Simulation summary

Calculations on VO2 (space group Pbcn) (bands: r2scan, kelvin: 600) with r2SCAN+DMFT on the frontier bands at 600 K, paramagnetic yield a paramagnet's lasting local moment along one axis by DMFT on the frontier bands of 0.9 μB.
With r2SCAN+DMFT on the frontier bands at 600 K, paramagnetic, we obtain for Ba2ZrMoO6 (space group P4/mmm) (bands: r2scan, kelvin: 600) a paramagnet's lasting local moment along one axis by DMFT on the frontier bands of 1.9 μB.
With r2SCAN+DMFT on the frontier bands at 600 K with U = 4.1 eV and J = 0.47 eV, paramagnetic, we obtain for Sr7Ta4V2O21 (space group R32) (u: 4.1, j: 0.47, bands: r2scan, kelvin: 600) a paramagnet's lasting local moment along one axis by DMFT on the frontier bands of 1 μB.
With r2SCAN+DMFT on the frontier bands at 600 K, paramagnetic, we obtain for NaBiTc2O6 (space group R32, no. 155) (bands: r2scan, kelvin: 600) a paramagnet's lasting local moment along one axis by DMFT on the frontier bands of 2.8 μB.